Formula, Symmetry, System, Method, Remark, Result
tetragonal MnN, -, "+2.4% biaxial strain in the (001) plane, other dimensions held", optPBE-vdW, -, net spin moment 0.00 Bohr magnetons per atom
Mg₃BN₃, "P6₃/mmc, #194", at 12 GPa, r²SCAN, -, calculated min. direct gap 1.920 eV
TiV₂SiC₄, "P3m1, #156", -, PET-OMAD-S (machine-learned potential), -, average volume per atom 11.4 A^3/atom
AlRh₂Cu, "Fm3̄m, #225", -, r²SCAN, -, lowest q = 0 optical phonon frequency ν_opt (minus sign if imaginary) 185.9 cm^-1
InCuY, "C2/m, #12", -, r²SCAN, -, average volume per atom 21.4 A^3/atom
ZrHfCS, "R3m, #160", -, SevenNet-0 (machine-learned potential), -, lowest q = 0 optical phonon frequency ν_opt (minus sign if imaginary) 121.2 cm^-1
Ga₃GdO₆, "R3, #146", +1.2% uniaxial strain along [0001], PET-OMat-S (machine-learned potential), -, lowest q = 0 optical phonon frequency ν_opt (minus sign if imaginary) 120.6 cm^-1
MoWS₃Te, "P3m1, #156", -, r²SCAN+D3(BJ), -, mass per unit volume 7.135 g/cc; mean distance to the closest neighbouring atom 2.463 angstrom; unit-cell parameter a 3.255 angstrom; cell length c 12.77 angstrom; average nearest-neighbor distance at the 6-coordinate Mo site 2.422 angstrom
RuRhTa, "P6₃/mmc, #194", -, GGA-PBEsol, without LO-TO splitting, maximum zone-center phonon frequency (no LO-TO splitting) 250 cm^-1
ScAgNa₂Cl₆, "R3̄, #148", -, GGA-PBEsol, -, conduction-band effective mass 1.40 m₀
Mg2CdO3, P-3m1, at 4 GPa, r²SCAN, -, average volume per atom 10.3 A^3/atom
Pb₆S₅Se, "C2/m, #12", -, GGA-PBEsol, -, "unit-cell parameter a 7.269 angstrom; length of lattice vector b 12.60 angstrom; cell length c 7.271 angstrom; mass per unit volume 7.843 g/cc; mean distance to the closest neighbouring atom 2.944 angstrom; ∠(a, c) of the conventional cell 109.5 °"